HSE06 gives substitutional Si on the C site near the SiO2/4H-SiC(11-20) interface (4-fold Si-coordinated site in 4H-SiC, 6.8 Å away from interface 2) (remark: one site in one model; shallow levels aren't counted) a stable charge with the Fermi level at the VBM of 4H-SiC of 1 e and a stable charge with the Fermi level at the CBM of 4H-SiC of 0.00 e.